DFT results

r²SCAN+rVV10 with HSE06 band edges predicts that Pnnm FeSe₂(010) deposited on Ama2 Sr₂SnS₄(010) has an E_v(FeSe₂) - E_v(Sr₂SnS₄) of 1.40 eV and an E_c(FeSe₂) - E_c(Sr₂SnS₄) of -0.63 eV.
r²SCAN+rVV10 predicts that Cs₃AuCl (space group P2₁/m) has a convex hull distance ΔE_hull of 75 meV/atom, an atomization energy per atom of 2.49 eV/atom, a total DOS at the Fermi energy of 0.12 per eV per atom, a band-structure Sommerfeld coefficient γ_band of 1.40 mJ/(mol K²) and a calculated density of 3.87 g/cm³.
r²SCAN + SOC predicts that Sr₃Mn₂Cu₂Sb₄ (space group P3̄m1) has a local orbital moment on Mn for spin quantisation along the c axis of 0.010 μ_B and a m_L(Mn) with spins along the a direction of 0.029 μ_B.
r²SCAN predicts that Ni₂CuAuZn₄ (space group R3̄m) has a (V_xx − V_yy)/V_zz at the Au site of 0.00, an abs(C_Q) for Au of 7.43 MHz and a highest Au NQR frequency of 3.71 MHz.
r²SCAN predicts that CsPu₃O₉ (space group Cmmm) has a formation energy per atom of -2.66 eV/atom.
r²SCAN+rVV10 shifted to the HSE06 gap predicts that CsLiReBr6 (space group P-31c) has a direct-transition absorption onset at α = 10 × 10⁴ cm⁻¹ of 3.74 eV.
r²SCAN predicts that Ba₆RhPtAu₂ (space group R3) has a principal component of the electric field gradient at the platinum site of -1.02 ×10²¹ V/m² and a (V_xx − V_yy)/V_zz at the Pt site of 0.00.
r²SCAN gives the 193Ir Mössbauer spectrum of WIrP (space group Pnma) an Ir quadrupole splitting of 1.59 mm/s, a principal component of the electric field gradient at the iridium site of 9.48 ×10²¹ V/m² and a (V_xx − V_yy)/V_zz at the Ir site of 0.75.